monoclinic zirconium(IV) oxide, Li dopant on a Zr site, in its lowest form at each charge / r2SCAN (remark: a doubtful state; not checked against measurements) / transition level above valence band (0/-1): 0.83 eV / pressure coefficient of the transition level's height above the valence band (0/-1): -4 meV/GPa / pressure coefficient of the transition level's depth below the conduction band (0/-1): 5 meV/GPa